reaction Ru(MeCp)2(g) + 17 CH3CH2OH(g) → Ru(s) + 17 CH3CHO(g) + 12 CH4(g)
functional: RPBE//rev-vdW-DF2
remark: this method missed its lab check, putting depositions too far uphill
electronic reaction energy: -1.17 eV
reaction free energy with each gas at 1 bar (200 °C): -11.36 eV
reaction free energy with each gas at 1 bar (300 °C): -13.07 eV
reaction free energy with each gas at 1 bar (400 °C): -14.78 eV